Computed values

Q: What does ωB97X-V give for a ligand-exchange intermediate for WOF<sub>4</sub>(g) + AlH(CH<sub>3</sub>)<sub>2</sub>(g) → WH(O)F<sub>3</sub>(g) + Al(CH<sub>3</sub>)<sub>2</sub>F(g) (singlet spin state, old bonds retained alongside the new)?
A: The W–Al bond length (additional bond between the reactants) is 3.06 angstrom, the W-Al Mayer bond order (extra bond between the reactants) is 0.12 and the Hirshfeld partial charge summed over the first reactant's atoms is -0.12 e.